Simulation summary

Q: What does PET-OMat-S (machine-learned potential) give for Ti3Si4C7 (space group R3m, rhombohedral)?
A: The lowest Γ-point phonon frequency excluding acoustic modes (imaginary reported as negative) is 51.63 1/cm.

Task: estimate the r2SCAN+rVV10 result for Cs2CoS2F (space group P-3m1) (+2.25% uniaxial strain along [0001]).
Answer: strain energy per atom 3.232 meV atom⁻¹ and applied uniaxial stress (σ > 0 for tension) 2.144 GPa

Q: What does PET-OMat-S (machine-learned potential) give for K2RuClBr5 (space group I4mm, tetragonal)?
A: The enthalpy of formation is -1.14 eV/atom.

Q: What does GGA-PBEsol give for Al2BP2As (space group P3m1, trigonal) (-1.5% biaxial strain in the (10-10) plane, other dimensions held)?
A: The strain energy per atom is 6.501 meV atom⁻¹ and the mean in-plane stress σ∥ (positive = tensile) is -3.891 GPa.

Q: What does SevenNet-0 (machine-learned potential) give for SrSn2 (space group I41/amd, tetragonal)?
A: The lowest Γ-point phonon frequency excluding acoustic modes (imaginary reported as negative) is -42.88 1/cm.

Q: What does r²SCAN give for Ti3MoRu2 (space group P4/mmm, tetragonal) (on the lattice of Zr3MoRu2) (remark: without LO-TO splitting)?
A: The highest-frequency Γ mode without LO–TO splitting is 281 1/cm.

Q: What does GGA-PBEsol give for Y2Au2SO3 (space group Pm)?
A: The computed E_gap is 1.97 eV.

As measured, unstrained CdTe (F-43m) has a band gap of 1.47 eV (direct).
Task: estimate the DD-RSH-CAM result for CdTe (-1% biaxial strain in the (110) plane).
Answer: computed E_gap 1.72 eV